First-principles data

PBEsol on HSE06 geometries run on AlN (aluminum nitride), iron atom occupying an aluminum lattice site, charge +1, spin 2, about C3v symmetry, nucleus: Al with 4 N at 1.87 to 1.95 Å, 3.12 Å from the atom with the most spin, mean of 3 alike (remark: the isotropic part lacks core polarization) finished: isotropic ²⁷Al hyperfine coupling a = 3.89 MHz, axial ²⁷Al hyperfine coupling b (A∥ = a + 2b) = 0.89 MHz